DFT results

We ran SevenNet-0 (machine-learned potential) on SmLa (R-3m) and found that its softest optical mode frequency at q = 0 (negative if unstable) is 36.28 cm^-1.
When hcp Ir (P63/mmc) (+2% biaxial strain in the (0001) plane, other dimensions held) is calculated with DFT (PBEsol), the softest optical mode frequency at q = 0 (negative if unstable) is 120.7 cm^-1.
We ran TPSS on rutile (TiO2) (+1% biaxial strain in the (001) plane) and found that its softest optical mode frequency at q = 0 (negative if unstable) is 125.2 cm^-1.
We ran DFT-LDA on InPbSe (R-3m) (remark: doubtful: it relaxed to a cell whose proportions differ from the given one's by over 8%) and found that its softest optical mode frequency at q = 0 (negative if unstable) is 21.66 cm^-1.